Calculated properties

compound  symmetry  functional  result
CrRuIr6  P4/mmm  DFT (r2SCAN)  modulus of elasticity in shear 228 GPa; elastic modulus 558 GPa; Poisson's ratio 0.22; crystallographic density Dx 19.5 g/cm3; bulk modulus −V(∂P/∂V) 336 GPa; universal anisotropic index 0.23
Sc3MgCo  P21/m  DFT (r2SCAN)  Mg-site Vzz 0.18 ×10²¹ V/m²; EFG asymmetry parameter η at the Mg site 0.63; Mg quadrupolar coupling constant CQ (absolute value) 0.887 MHz; highest pure quadrupole resonance frequency of magnesium 0.250 MHz; Co-site Vzz -5.21 ×10²¹ V/m²; EFG asymmetry parameter η at the Co site 0.57